| Formula | Symmetry | Theory | Reflectivity at 450 nm [%] | Reflectivity at 550 nm [%] | Reflectivity at 633 nm [%] | Reflectivity at 650 nm [%] |
|---|---|---|---|---|---|---|
| PuRh$_{3}$ | Pm$\bar{3}$m | r²SCAN | 62 | 61 | 64 | 64 |
| AuIr$_{2}$Y$_{5}$ | I4/mcm | r²SCAN | 53 | 55 | 56 | 57 |
| Al$_{8}$Ni$_{6}$Zn | R$\bar{3}$ | r²SCAN | 37 | 47 | 47 | 48 |
| Cu$_{3}$Si | Pm$\bar{3}$n | r²SCAN | 62 | 67 | 66 | 66 |
| La2Zn3InGa4 | P-4m2 | r²SCAN | 59 | 58 | 58 | 57 |
| In$_{5}$RhY | P4/mmm | r²SCAN | 60 | 58 | 59 | 60 |
| L12 Ir$_{3}$Ta | - | r²SCAN | 59 | 58 | 53 | 52 |
| Sc2NiPt2Cu | Ibam | r²SCAN | 58 | 59 | 58 | 57 |
| AlHoPt | Pnma | r²SCAN | 50 | 50 | 56 | 57 |
| Ca$_{6}$GaZn$_{5}$ | Cmmm | r²SCAN | 59 | 55 | 49 | 51 |
| A15 IrNb$_{3}$ | - | r²SCAN | 62 | 65 | 65 | 66 |
| Y2AgZn3Al4 | P-4m2 | r²SCAN | 55 | 55 | 54 | 54 |
| AuBa$_{2}$CaO$_{6}$ | Fm$\bar{3}$m | r²SCAN | 17 | 15 | 12 | 11 |
| InOY$_{4}$Zn | Cmcm | r²SCAN | 49 | 50 | 54 | 54 |
| MgSr$_{2}$ | I4/mmm | r²SCAN | 49 | 61 | 65 | 67 |
| ordered CaIn$_{0.75}$Ga$_{0.25}$ | P4/mmm | r²SCAN | 57 | 60 | 70 | 70 |
| La2SeS | Pmmn | r2SCAN+rVV10 | 21 | 19 | 54 | 59 |
| Ag$_{3}$Ga$_{8}$Mg$_{2}$ | C2/m | r²SCAN | 74 | 74 | 73 | 73 |
| AgHoSn | P6$_{3}$mc | r²SCAN | 47 | 56 | 58 | 57 |
| Ac$_{3}$NSn | Pm$\bar{3}$m | r2SCAN+rVV10 | 47 | 45 | 51 | 50 |
| BaP$_{2}$Pd$_{2}$Sr | P$\bar{3}$m1 | r²SCAN | 44 | 36 | 50 | 51 |
| Mo$_{2}$NbV | Pmma | r²SCAN | 56 | 60 | 60 | 60 |
| Al$_{3}$GaPt$_{2}$Sc$_{2}$ | Cm | r²SCAN | 48 | 54 | 56 | 57 |
| Ag$_{2}$Ba$_{4}$O | I4/mmm | r²SCAN | 36 | 26 | 47 | 48 |